TASK predicts that interstitial H near the SiO2/Si0.5Ge0.5(001) interface, with the Si0.5Ge0.5 strained to Si (1.8 Å into the amorphous SiO2 from interface 1, bonded to 1 Si at charge +1, bonded to 1 Si at charge -1) (remark: one site in one model; one charge is only metastable; the same calculation in HSE06 missed its lab check) has a (+1/0) charge transition level above the VBM of Si0.5Ge0.5 of -0.59 eV.

HISS predicts that a Si vacancy near the heterointerface of Si0.5Ge0.5 coherently grown on Si(001) (3.4 Å into the Si from interface 1, at a site bonded to 4 Si) (remark: one site in one model; one charge is only metastable; the same calculation in HSE06 missed its lab check) has a (+2/+1) charge transition level above the VBM of Si0.5Ge0.5 of -0.34 eV and a (+1/0) charge transition level above the VBM of Si0.5Ge0.5 of -0.04 eV.